DFT results

compound & symmetry & functional & remark & ΔE$_{mix}$ vs. R$\bar{3}$m SrPb$_{2}$Br$_{6}$ and R$\bar{3}$m SrPb$_{2}$I$_{6}$ [meV per atom] \\
\hline
monoclinic ordered SrPb$_{2}$I$_{2.5}$Br$_{3.5}$ & Pm & PET-OMat-S (machine-learned potential) & doubtful: it includes the strain energy of another functional's geometry & 7.414 \\